With r²SCAN, we obtain for SrLaSi2 [Amm2] a site moments (Sr) of 0.05 μB and a site moments (La) of 0.13 μB. Calculations on KCuZrTeSe2 [Cmcm] with r²SCAN yield a r2SCAN gap without the coupling of 0.06 eV. With r²SCAN, we obtain for Y4Sn2N [I4/mmm] a bulk modulus of 78 GPa. With r²SCAN, we obtain for CuNbS3 [Pnma] a mean electron mass of 1.80 electron masses.